First-principles data

Q: What does PBEsol + transition-state theory with r²SCAN vibrations give for tetragonal Ta2Si [I4/mcm] (0.2 at% Ta above stoichiometry) (remark: the same calculation in r2SCAN missed its lab check on diffusion in compounds; a lower path may exist)?
A: The in-plane (basal) diffusion activation energy Q of Ta at 300 °C (net atomic transport, not tracer) is 5.53 eV, the common logarithm of the basal-plane net-transport diffusivity (not the tracer value) of tantalum in cm²/s at 100 °C is -75.3, the common logarithm of the basal-plane net-transport diffusivity (not the tracer value) of tantalum in cm²/s at 300 °C is -49.2 and the common logarithm of the basal-plane net-transport diffusivity (not the tracer value) of tantalum in cm²/s at 400 °C is -42.0.

Q: What does PBEsol + transition-state theory with r²SCAN vibrations give for hexagonal TaSi2 [P6_222] (ideal stoichiometry) (remark: the same calculation in r2SCAN missed its lab check on diffusion in compounds; a lower path may exist)?
A: The in-plane (basal) diffusion activation energy Q of Ta at 300 °C (net atomic transport, not tracer) is 6.21 eV, the common logarithm of the basal-plane net-transport diffusivity (not the tracer value) of tantalum in cm²/s at 100 °C is -84.2, the common logarithm of the basal-plane net-transport diffusivity (not the tracer value) of tantalum in cm²/s at 300 °C is -54.9 and the common logarithm of the basal-plane net-transport diffusivity (not the tracer value) of tantalum in cm²/s at 400 °C is -46.8.